Calculated properties

1.6-µm-thick GaP layer doped at 1 × 10¹⁵ cm⁻³ / GGA-PBEsol / mixing enthalpy ΔH_mix relative to the binaries 0.0 meV/atom
strained GaSb with ε = +1.4% / GGA-PBEsol / mixing enthalpy ΔH_mix relative to the binaries 0.0 meV/atom
strained Ga3InAs4 with ε = +0.45% / GGA-PBEsol / mixing enthalpy ΔH_mix relative to the binaries 17.3 meV/atom
cubic (3C) C drift region of thickness 10 µm and dopant density 7 × 10^15 cm^-3 / GGA-PBEsol / mixing enthalpy ΔH_mix relative to the binaries 0.0 meV/atom
20 µm of 3C-SiC, doped to 2e15 cm⁻³ / GGA-PBEsol / mixing enthalpy ΔH_mix relative to the binaries 0.0 meV/atom
10 µm of 2H-AlGaN2, doped to 2.3e16 cm⁻³ / GGA-PBEsol / mixing enthalpy ΔH_mix relative to the binaries 7.9 meV/atom